Calculations on atomic O adsorbed on TiN(111), with a full layer of NH in the places of the next N (coverage 1.08 per nm²) with rev-vdW-DF2 (remark: an idealized termination; a bond of the surface opens) yield a shortest bond from adsorbate O to surface Ti of 1.65 Å.